| Crystal | Symmetry | Case | Functional | Remark | Highest stable charge q [e] |
|---|---|---|---|---|---|
| HfZrO4 | P-1 | Cu on Hf's site, an ordered alloy | DFT-HSE06 | a further charge may be stable; this method missed its lab check | 1 |